Calculated properties

We ran ωB97M-V/SMD//B3LYP-D4 on the first intermediate in the aqueous oxidation of the Ga-P bond of Ga(OH)2(H2O)-PH2 (a cluster model of GaP) by H2O2 with H3O⁺ (3 further explicit waters, etchant at 1 mol/L, its parts already together, multistep oxidation; at this point: with the bond whole and no new group other than water on the metal after the oxidant has split) and found that its Ga-P Wiberg bond order (bond to the leaving group) is 0.71, its intrinsic atomic orbital charge on the central Ga is 1.20 e and its intrinsic atomic orbital charge on the leaving P is 0.87 e.